First-principles data

- CoCs2F5 in Cmmm: HSE06 theoretical band gap 4.12 eV
- Ti3FeNaO8 in Cm: HSE06 theoretical band gap 3.94 eV
- Cr2Ag2O7 in P-1: G0W0 with spin-orbit coupling theoretical band gap 2.41 eV
- Cd3Al2Se6 in R3: HSE06 theoretical band gap 2.39 eV